{"compound": "PbNiI₄", "space_group": "C2/m, monoclinic", "system": "two-dimensional crystal, 2 layers", "method": "rev-vdW-DF2", "remark": "doubtful", "hole mass (harmonic mean over directions) [m_e]": 0.552}
{"compound": "ScIn2Y3Al6N12", "space_group": "P31m", "method": "AM05", "hole mass (harmonic mean over directions) [m_e]": 1.243}
{"compound": "Al4SbAs3", "space_group": "P-43m", "method": "LAK", "hole mass (harmonic mean over directions) [m_e]": 0.248, "shear modulus (Hill average) [GPa]": 43.59, "Young's modulus (Hill average) [GPa]": 107.2, "highest zone-centre vibration of the computed cell [cm⁻¹]": 393.1, "energy of mixing from AlAs and AlSb in the F-43m structure [meV/atom]": 37.19}
{"compound": "wurtzite-derived Zn₃MoN₄", "method": "r2SCAN", "hole mass (harmonic mean over directions) [m_e]": 1.493}
{"compound": "Sb₂Ge₂Se₅", "space_group": "P-3m1, trigonal", "method": "r2SCAN", "hole mass (harmonic mean over directions) [m_e]": 0.128}
{"compound": "ordered Mg₀.₂₅Zn₀.₇₅SiN₂", "space_group": "P1, triclinic", "method": "PBE+D3(BJ)", "hole mass (harmonic mean over directions) [m_e]": 1.127}
{"compound": "GeSiO4", "space_group": "C2221", "method": "PBEsol", "hole mass (harmonic mean over directions) [m_e]": 2.598}
{"compound": "ordered Cd₀.₅Zn₀.₅ClBr", "space_group": "Cm, monoclinic", "system": "two-dimensional crystal, 1 layer", "method": "r2SCAN+D3(BJ)", "hole mass (harmonic mean over directions) [m_e]": 0.893}
{"compound": "Na₈Ti₃SnO₁₂", "space_group": "C2, monoclinic", "method": "r2SCAN+D3(BJ)", "remark": "doubtful", "hole mass (harmonic mean over directions) [m_e]": 1.520}
{"compound": "Cd₃Mg₂ZnTe₆", "space_group": "P31m, trigonal", "method": "PBEsol", "hole mass (harmonic mean over directions) [m_e]": 0.273, "shear modulus (Hill average) [GPa]": 13.77, "Young's modulus (Hill average) [GPa]": 37.11, "highest zone-centre vibration of the computed cell [cm⁻¹]": 238.3, "energy of mixing from CdZnTe2 and CdMgTe2 in the P3m1 structure [meV/atom]": -0.962, "Poisson's ratio (Hill average)": 0.347}
{"compound": "RbAlGeO₄", "space_group": "P6₃, hexagonal", "method": "PBE", "remark": "doubtful", "hole mass (harmonic mean over directions) [m_e]": 2.403}
{"compound": "2H-WTe₂", "system": "two-dimensional crystal, 4 layers", "method": "PBE+SOC", "hole mass (harmonic mean over directions) [m_e]": 0.308}
{"compound": "PbSnS₂", "space_group": "P2₁/m, monoclinic", "system": "two-dimensional crystal, 1 layer", "method": "LDA", "hole mass (harmonic mean over directions) [m_e]": 0.218}
{"compound": "MnZnCl4", "space_group": "C2/m", "method": "r2SCAN+rVV10", "hole mass (harmonic mean over directions) [m_e]": 1.495, "largest spin moment on one atom [μB]": 4.458}
{"compound": "Li₆VBr₂Cl₆", "space_group": "Fm-3m, cubic", "method": "LDA", "hole mass (harmonic mean over directions) [m_e]": 4.893, "largest spin moment on one atom [μB]": 2.539, "energy of mixing from Li6VCl8 and Li6VBr8 in the Fm-3m structure [meV/atom]": 14.35}
{"compound": "ordered ZnGe₀.₅Si₀.₅N₂", "space_group": "Pc, monoclinic", "method": "PBE", "hole mass (harmonic mean over directions) [m_e]": 0.682}